At the r2SCAN+rVV10 level, YAg (100) (Pm-3m)/CoAl2O4 (100) (Fd-3m) (remark: this method failed a lab check: work of separation) shows a work of interfacial separation of 3.61 J m-2.
At the r2SCAN+rVV10 level, BaTe (100) (Fm-3m)/Mg2Sn (110) (Fm-3m) shows a work of interfacial separation of 0.446 J m-2, a minimum atom–atom distance between film and substrate of 2.97 Å and an interfacial dipole of -1.12 eV.
According to r2SCAN+rVV10, Nb (110) (Im-3m)/PtSn (10-10) (P63/mmc) has a work of interfacial separation of 2.86 J m-2, a minimum atom–atom distance between film and substrate of 2.74 Å and a contact potential of 0.144 eV.
According to r2SCAN+rVV10, KLaO2 (10-14) (R-3m)/SrTiO3 (110) (Pm-3m) has a work of interfacial separation of 0.557 J m-2, a minimum atom–atom distance between film and substrate of 2.41 Å and an interfacial dipole of -0.881 eV.
At the r2SCAN+rVV10 level, Te2SO7 (010) (Pmn21)/GaN (100) (F-43m) shows a work of interfacial separation of 0.892 J m-2, a minimum atom–atom distance between film and substrate of 2.08 Å and an interfacial dipole of -1.70 eV.
According to r2SCAN+rVV10, β-YF3-structured YF3 (001) with a Ta (110) overlayer (remark: this method failed a lab check: a work of adhesion's change between two substrates) has a work of separation (WoS) of 1.12 J m-2, a W_adh (upper limit 2 × metal surface energy) of 1.12 J m-2 and an equilibrium wetting angle θ_eq of 128 deg.
At the r2SCAN+rVV10 level, CuAlO2 (10-10) (P63/mmc)/Sr2TiO4 (001) (I4/mmm) shows a work of interfacial separation of 0.546 J m-2, a minimum atom–atom distance between film and substrate of 2.01 Å and an interfacial dipole of 0.795 eV.
According to r2SCAN+rVV10, Sn (100) (I41/amd)/Ti5Si3 (0001) (P63/mcm), fit 3 has a work of interfacial separation of 2.48 J m-2, a minimum atom–atom distance between film and substrate of 2.73 Å and a contact potential of 1.19 eV.